First-principles data

a-In-Zn-O (cation ratio In:Zn = 1:5), Zn atom (neighbours O at 1.95, 1.96 and 2.04 Å; H at 1.68 Å; nearest metal Zn at 2.97 Å; 1.68 Å from the defect) at an O vacancy holding two H (charge +2; as one H on metal and a hydroxyl; the missing O was bonded to 2 In and 2 Zn; nearest metals Zn at 1.8 Å, In at 2.4 Å, In at 2.4 Å, Zn at 2.8 Å and Zn at 3.6 Å) by HSE06 ΔSCF on r2SCAN geometries (remark: not checked against measurements; a learned potential made the glass; without the cell's charged background, about 0.2 eV higher per unit of positive charge) → core-level Zn 2p binding-energy shift (relative to its element's mean in the defect-free film) 0.12 eV